Formula	Space group	System	Method	Result
cubic Ge	Im-3m	-	DFT (PBEsol)	density of states within about 0.2 eV of the Fermi energy 0.486 states/eV per atom; Fermi-surface average of v_F 15.96 10⁵ m/s
tetragonal YCo2Si2	I4/mmm	at 10 GPa	r²SCAN+rVV10	density of states within about 0.2 eV of the Fermi energy 0.435 states/eV per atom
monoclinic Ti2Pd3Au4	C2/m	in the unit cell of Hf2Pd3Au4	DFT (PBEsol)	density of states within about 0.2 eV of the Fermi energy 0.467 states/eV per atom
Ba2Au4InSi3	P-4m2	-	DFT (r2SCAN)	density of states within about 0.2 eV of the Fermi energy 0.434 states/eV per atom
tetragonal Ni5Au2Sb	I4/mmm	in the unit cell of Ni5Mn2Sb	PBEsol+SOC	density of states within about 0.2 eV of the Fermi energy 0.713 states/eV per atom
orthorhombic LuGeSi	Cmcm	in the unit cell of YGeSi	DFT (PBEsol)	density of states within about 0.2 eV of the Fermi energy 0.405 states/eV per atom; VRH shear modulus G 48.94 GPa; E_Hill 117.1 GPa; Hill-averaged Poisson ratio 0.196; longitudinal sound speed in the polycrystalline material 4.126 km/s; shear sound speed (polycrystalline) 2.536 km/s
tetragonal SnSi3C2Ge2	P-4m2	-	hybrid DFT (HSE06)	density of states within about 0.2 eV of the Fermi energy 0.146 states/eV per atom
orthorhombic Fe3Co3Pt2	Fmmm	biaxially strained by -2.25% in the (010) plane, cell otherwise fixed	DFT (PBEsol)	density of states within about 0.2 eV of the Fermi energy 1.062 states/eV per atom; electron spin polarization in an energy window around E_F -25.11 %; largest on-site spin moment 2.623 μ_B; avg. in-plane stress (+ = tension) -12.41 GPa
tetragonal Ti4AuZn3	P4/mmm	-	r²SCAN+SOC	density of states within about 0.2 eV of the Fermi energy 1.089 states/eV per atom
tetragonal IrAl8	I4/mmm	at 20 GPa	mBEEF	density of states within about 0.2 eV of the Fermi energy 0.373 states/eV per atom
cubic TiRh2Ga	Fm-3m	-	r²SCAN-L	density of states within about 0.2 eV of the Fermi energy 0.841 states/eV per atom; Fermi-surface average of v_F 2.468 10⁵ m/s
cubic Ta6NiPt	Pm-3	-	HISS+SOC	density of states within about 0.2 eV of the Fermi energy 0.715 states/eV per atom